Computed values

AlGaIn3N6Sc in Cm
functional: HSE06 hybrid DFT
remark: doubtful: it includes the strain energy of another functional's geometry
In3GaAl2N6–In3GaSc2N6 mixing energy (Cm endmembers as reference): 16.69 meV atom⁻¹